- bare β-Si3N4(0001), intact adsorbed N2H4, coverage 0.67 per nm²: r2SCAN on r2SCAN+rVV10 geometries (remark: the surface is metastable, as it has a lower form) ΔVL on adsorption with respect to the adsorbate-free substrate -0.46 eV
- the reactant complex of the gas-phase insertion MoHCp(CO)3 + SiCl2 → Mo(SiHCl2)Cp(CO)3, singlet: ωB97X-D3(BJ) scissile Mo–H bond distance 1.75 Å, Mayer bond order for the molybdenum–hydrogen bond that undergoes cleavage in the reaction 0.53, Mo-Si internuclear distance for the bond formed in going from reactants to products 3.50 Å, Mayer bond index of the Mo-Si bond that the reaction creates 0.19, Si-H internuclear distance for the bond formed in going from reactants to products 1.81 Å, Mayer bond index of the Si-H bond that the reaction creates 0.36
- amorphous In-Ga mixed oxide with a molar In-to-Ga ratio of 1:2, O atom (bonded to 2 In and 1 Ga at 1.81 to 2.22 Å), defect-free, quenched sample 6: HSE06 on r2SCAN geometries (remark: such values missed their lab check; a learned potential made the glass) ¹⁷O NMR quadrupolar coupling parameter C_Q 5.76 MHz
- post-reaction complex of the ligand exchange RuOF4 + AlI3 → RuOF3I + AlFI2 in the gas phase, singlet: ωB97M-V//ωB97X-D3(BJ) (remark: not checked against measurements) H(298 K) − ΣH(free reactants, 298 K) -216.8 kJ mol⁻¹
- monoclinic HfO2 (P21/c), Ti_Hf-Zr_Hf associate, charge -1, spin 1/2, about C1 symmetry, nucleus: Hf with 7 O at 2.05 to 2.25 Å, 3.41 Å from the atom with the most spin: r2SCAN on HSE06 geometries (remark: hardly checked against measurements for such a metal; the isotropic part lacks core polarization) ¹⁷⁷Hf isotropic hyperfine parameter a_iso 7.28 MHz, ¹⁷⁷Hf anisotropic hyperfine parameter b (A∥ = a + 2b) 0.12 MHz
- vacant Si site near the interface of Al2O3 on 4H-SiC(0001), 0.8 Å into the 4H-SiC from interface 1, the Si face, (0001), of 4H-SiC against Al2O3, at a site bonded to 3 C + 1 O: HISS (remark: one site in one model; the defect moves or rebonds away from this site; a broken-symmetry spin state; the same calculation in HSE06 missed its lab check) defect effective U parameter centered on charge state +1 0.40 eV
- CH2CN* dissociation to CHCN* + H* on the HfN(100) surface exposing both Hf and N: r2SCAN+rVV10//rev-vdW-DF2 (remark: the same calculation in rev-vdW-DF2 missed its lab check) forward barrier Ea,fwd, referenced to the adsorbed reactant 1.22 eV
- aqueous oxidation of the Si-Si bond of Si(OH)3-SiH2BH3⁻ (a cluster model of boron-doped silicon) by H2O2, 3 further explicit waters, etchant at 1 mol/L, one-step oxidation: LC-ωPBE-D3(BJ)/SMD//B3LYP-D4 (remark: this method missed its lab check; the change with temperature is unreliable) decadic logarithm of the Eyring–Polanyi rate per bond in s⁻¹ at 80 °C with etchant at 1 mol dm⁻³ -10.0
- hydroxylated hexagonal La2O3(0001), with 10.0 OH per nm², surface O atom (bonded to 2 H and 2 La; donating an H bond to O; 0.2 Å above the adsorbate-free surface's top heavy atom) beside reacted B2H6 (rearranged), coverage 0.83 per nm²: PBEsol ΔSCF on r2SCAN+rVV10 geometries (remark: its lab check passed, but had no case like this; one of several forms of this termination; the surface is metastable, as it has a lower form; the substrate's O line converged slowly; other products may be lower; a little less sure, as it converged slowly) O 1s BE shift from the substrate signal 3.94 eV
- the gas-phase protolysis AlCl3 + CH3C(O)OH → Al(CH3C(O)O)Cl2 + HCl: transition-state theory with Eckart tunneling on ωB97M-V//ωB97X-D3(BJ) (remark: this method missed its lab check on rates; overstated, as the saddle lies below the reactants) log10 of the ratio of reaction rate to collision rate at 100 °C in the high-pressure limit -0.2, log10 of the ratio of reaction rate to collision rate at 200 °C in the high-pressure limit -1.0, log10 of the ratio of reaction rate to collision rate at 300 °C in the high-pressure limit -1.6, log10 of the ratio of reaction rate to collision rate at 400 °C in the high-pressure limit -2.0
- the aqueous cleavage of the Si-Si bond of Si(SiH3)(OH)2-SiH3 (a cluster model of silicon) by F⁻, 4 further explicit waters, etchant at 1 mol/L, associative path: ωB97M-V/SMD//B3LYP-D4 (remark: this method missed its lab check) effective activation Gibbs energy at 25 °C (maximum rise above the lowest preceding minimum, reactants included) 38.5 kJ mol⁻¹, decadic logarithm of the Eyring–Polanyi rate per bond in s⁻¹ at 25 °C with etchant at 1 mol dm⁻³ 6.0, log_10 of the per-bond second-order Eyring rate constant (M⁻¹ s⁻¹) at 25 °C in the dilute limit 6.0
- acid hydrolysis of the Ge-Ge bond of GeH(GeH3)(OH)-GeH3 with H3O⁺ in aqueous solution (germanium cluster model), 3 further explicit waters, etchant at 1 mol/L, direct path with no adduct: ωB97M-V/SMD//B3LYP-D4 (remark: this method missed its lab check; probably too high, as the hydronium must stay beside the bond) electronic energy change on forming the reactant complex from the isolated reactants -49.7 kJ mol⁻¹, electronic energy of the transition state relative to the separated reactants (Ge-O forms, Ge-Ge breaks and H transfer) 113.6 kJ/mol, ΔEel(separated reactants → product complex) -36.3 kJ mol⁻¹
- Pca2₁ HfO2 with 12.5% La on cation sites, compensated by vacancies on 3.12% of O sites, (001) film at -2% biaxial strain, one quasi-random Hf28La4O62 cell, uniform polarization reversal with oxygen crossing the cation planes, through Pbcm: r2SCAN+rVV10 (remark: not checked against measurements; the polar phase is strongly distorted) ferroelectric switching barrier 186.1 meV per formula unit, relative energy of the reversed state (initial state = 0, dopants not redistributed) 76.0 meV per formula unit, c-axis spontaneous polarization, half the polarization change on switching 77.8 μC cm⁻²
- otherwise adsorbate-free In0.25Ga0.75N(10-10) surface, reaction NH3(g) + CH3* → NH2* + CH4(g) (exchange with a surface group; the molecule's H atom bonds to the surface group's C atom, and the rest of the molecule stays on the surface) at a surface Ga atom, a neighbouring N bears H, 1.39 nm² cell: rev-vdW-DF2//r2SCAN+rVV10 (remark: not checked against measurements; a higher saddle may lie on the way; one random arrangement of the alloy; the barrier may be largely the molecule's release from another site; the saddle covers only a later part of the step) activation barrier from the adsorbed state 1.49 eV, ΔETS with reactants at infinite separation as reference 0.06 eV
- heavily zirconium-doped GaN (P63mc, 6.25% of the gallium replaced, 2.7×10²¹ dopant atoms/cm³), periodic array of neutral dopants, at the undoped r2SCAN lattice, no spin-orbit coupling: HSE06 on r2SCAN geometries (remark: not checked against measurements; dopant states pin the Fermi level, so the carrier count is an estimate) average energy of the third-lowest majority-spin Zr-d-derived state in the conduction band, referenced to the valence band maximum 5.89 eV, bottom of the third-lowest majority-spin Zr d level in the conduction band (above the valence band edge) 5.79 eV, top of the third-lowest majority-spin Zr d level in the conduction band (above the valence band edge) 6.32 eV, third-lowest majority-spin Zr-d level occupancy in the conduction band 0.0 %, share on Zr of the third-lowest majority-spin Zr d level in the conduction band 44 %
- H-terminated Si(110) (one H per surface Si atom), etch step (*Si)(*SiH)2SiBr + H2O(g) → (*Si)(*SiH)SiBr(OH) + *SiH2 (H2O breaking the Si-Si chain bond), 1.25 nm² cell: r2SCAN+rVV10 dipole change Δμ per cell along the outward surface normal (TS minus starting surface) -0.04 e Å, Hirshfeld partial charge on the reacting oxygen in the transition state -0.21 e, Hirshfeld partial charge on the reacting hydrogen in the transition state 0.02 e, shift in the cell's outward dipole moment in the adsorbed-product state, referenced to the surface before the step 0.08 e Å
- H interstitial in amorphous Ga-Sn-Zn-O (Ga:Sn:Zn = 1:2:4), mean over sites: HISS (remark: a learned potential made the glass; not checked against measurements) energy change from the hydride to a hydroxyl with two neighboring trapped electrons at charge -1 -1.02 eV
- gas-phase proton-transfer reaction SiBr4 + CH3SH → SiBr3SCH3 + HBr: PW6B95-D3(BJ)//ωB97X-D3(BJ) ΔH_rxn at 298 K 13.7 kJ mol⁻¹
- a free-standing (0001) film of 6 cation layers cut from wurtzite (P63mc) ZnO, 2×2 cell, with 3 × (OH⁻ added on the positive face and H⁺ added on the negative face) per 36 Å² cell: r2SCAN+rVV10 (remark: not checked against measurements) ⟨dM–O⟩ for μ_3-O at the negative polar surface 1.91 Å, Bader charge averaged over O atoms bound to 3 cations on the face with negative polarization charge -1.26 e, average cation–OH bond length for 3-fold coordinated OH on the negative polar surface 2.05 Å, mean atoms-in-molecules (AIM) charge of OH shared by 3 cations on the negatively poled face -0.72 e
- Zn_Hf near the a-HfO2/a-InGa3Zn2O8 interface, 2.5 Å into the amorphous HfO2 from interface 2, at a site bonded to 6 O: HSE06 (remark: one site in one model) net spin polarization N↑ − N↓ in charge state +1 1 Bohr magnetons, nearest-neighbor distance of the Zn atom, to O, charge state +1 1.946 Å, atomic charge of Zn in the intrinsic atomic orbital basis, charge state +1 1.53 e, maximum on-site spin moment from Hirshfeld partitioning, on O, charge state +1 0.51 Bohr magnetons
- zinc-blende ZnS, Si_S center: HSE06 (remark: the host's gap may be too narrow) (+4/+2) CTL above the VBM 0.59 eV, (+4/+2) CTL below the CBM 2.79 eV, (0/-1) CTL above the VBM 1.87 eV, (0/-1) CTL below the CBM 1.51 eV, (-1/-2) CTL above the VBM 2.61 eV, (-1/-2) CTL below the CBM 0.77 eV
- amorphous Ga-Zn mixed oxide with a molar Ga-to-Zn ratio of 5:1, O atom (bonded to 3 Ga; 3.70 Å from the defect) at interstitial H (charge +1; as a hydroxyl; nearest metals Ga at 2.5 Å, Ga at 2.6 Å, Ga at 2.6 Å, Ga at 2.7 Å and Ga at 3.3 Å): r²SCAN (remark: such values missed their lab check; a learned potential made the glass; includes a lasting rearrangement of the glass) ¹⁷O NMR quadrupolar coupling parameter C_Q 5.07 MHz, quadrupole asymmetry parameter η 0.70
- wurtzite GaN, Sc_Ga-Be_i associate, in its lowest form at each charge: r²SCAN (remark: not checked against measurements) relaxation volume for q = +2, EF at the VBM 12.9 Å3, relaxation volume in charge state +2 with the Fermi level at the conduction band minimum 24.4 Å3, rate of change of the formation energy with equibiaxial tensile strain in (001), charge +2, Fermi level at the top of the valence band -286 meV/%, dE_f/dε for uniaxial stress ∥ [100] (ε > 0 in tension, q = +2, EF = E_VBM, min. over orientations) -107 meV/%, formation energy change per unit tensile strain under [100] uniaxial stress, highest value over orientations, q = +2, EF at the valence band maximum -76 meV/%
- amorphous SiBCN with 8% H (modelled as Si28B24N54C8H10), one NO molecule, at one cell's bottleneck, in a ring of 2 Si, 5 B, 2 C and 5 N atoms, centred 1.23 Å from the nearest atom of the undisturbed glass, closest contact O to H 1.81 Å: transition-state theory on r2SCAN+rVV10 (remark: not checked against measurements; the glass is a bond-switching model; the search can miss sites where the gas takes an electron or reacts; may hold only below about 10^4 Pa; for the intact gas, which may also react with the glass; uncertain by an order of magnitude or more; a real film may be far more permeable) log₁₀[P/(mol m⁻¹ s⁻¹ Pa⁻¹)] (that cell, dilute gas, 25 °C) -39.9